Compound, Space group, Case, Functional, Calculated widest DOS gap near the Fermi level E_F [eV], Calculated highest occupied to lowest unoccupied eigenvalue gap [eV]
Hf2Sn3S10, P-3m1, "neutral S vacancy (site 5 of 5), 45-atom cell", HSE06+D3(BJ), 1.351, 1.351